DFT results

| Formula | Space group | Case | Theory | Surface energy [J/m²] |
|---|---|---|---|---|
| monoclinic AuSn4Sb2 | C2/m, monoclinic | (100) surface, slab thickness = 11.9 Å | MACE-MPA-0 (machine-learned potential) | 0.24 |
| SrLaZn2Si2 | P-3m1 | (11-20) surface, 6.3 Å film | PBEsol | 1.27 |
| monoclinic La2Se3 | P21/m, monoclinic | (100) surface, slab thickness = 8.2 Å | HSE06 | 0.42 |
| orthorhombic K2Pd2CoS4 | Fmmm, orthorhombic | (110) surface, slab thickness = 5.3 Å | PBEsol | 0.76 |